Simulation summary

formula & space group & system & theory & remark & result \\
\hline
Ni$_{5}$IrTe$_{12}$ & C2/m, monoclinic & - & r2SCAN+rVV10 & - & iridium electric field gradient (V$_{zz}$) 9.85 ×10²¹ V/m²; iridium electric field gradient (EFG) asymmetry parameter 0.05; abs(C$_{Q}$) for Ir 194 MHz; highest-frequency Ir NQR line 97.2 MHz \\
K2Ca2IrO6 & C2/m & - & r2SCAN + spin-orbit coupling & - & Ir orbital moment for magnetization along [0.46 0 1] -0.032 Bohr magnetons; orbital moment μ$_{L}$ of Ir for b-axis magnetisation -0.019 Bohr magnetons \\
CuMnIn$_{2}$Se$_{4}$ & I$\bar{4}$2m, tetragonal & - & r2SCAN + spin-orbit coupling & - & MCA constant -0.0021 MJ/m³; magnetic anisotropy energy (MAE) -0.0027 meV per magnetic atom \\
MoSeS & P-6m2 & - & r2SCAN + spin-orbit coupling & The undoped crystal's own electrons and holes change the coefficient by 10 μV/K or more up to 10¹⁸ per cm³ at 600 K and up to 10¹⁹ at 900 K, and the second set's often at heavier doping and lower temperature too. Those values hang on the gap, and on giving electrons and holes the same relaxation time. r2SCAN usually makes a gap too narrow. HSE06 gives these bands a gap of 0.97 eV & σ/τ (undoped, 300 K) 1.1e-05 ×10¹⁸ per Ω m s \\
α-Ti$_{3}$AlC$_{2}$ & - & neutral $\mathrm{Va_{Ti}}$, under Ti-rich growth conditions, lattice site 4f (1/3, 2/3, 0.13) & r2SCAN & ends as Al on Ti's site beside a vacancy of Al & energy of formation 4.43 eV \\
Ca(N3)2 & Fddd & at 300 K & r2SCAN & - & median relaxation time of heat-carrying phonons 2.2 ps \\
Ta$_{2}$Fe & I4/mmm, tetragonal & - & r2SCAN + spin-orbit coupling & - & MCA constant 0.25 MJ/m³; magnetic anisotropy energy (MAE) 0.074 meV per magnetic atom \\
orpiment (As$_{2}$S$_{3}$) & - & neutral $\mathrm{Va_{As}}$, 4e site (0.38, 0.18, 0.01), under As-rich conditions & r2SCAN+rVV10 & - & energy of formation 1.54 eV \\
Ni$_{2}$PtZn$_{2}$ & C2/m, monoclinic & - & r2SCAN & - & platinum electric field gradient (V$_{zz}$) -8.40 ×10²¹ V/m²; platinum electric field gradient (EFG) asymmetry parameter 0.91 \\
Ti$_{4}$FeRh & P4/mmm, tetragonal & - & r2SCAN & - & C$_{12}$ 56.9 GPa \\
ferroelectric CsH$_{2}$AsO$_{4}$ & - & - & r2SCAN & - & √⟨u²⟩ per Cartesian component for Cs at 0 K 0.050 Å; √⟨u²⟩ per Cartesian component for H at 0 K 0.125 Å; √⟨u²⟩ per Cartesian component for As at 0 K 0.046 Å; √⟨u²⟩ per Cartesian component for O at 0 K 0.072 Å \\
Ba2Y2O5 & C2/m & Ba on Y's site, in the growth that favours it most & r2SCAN with HSE06 band edges & further charges may be stable & defect formation energy E^f for a mid-gap Fermi level 0.02 eV \\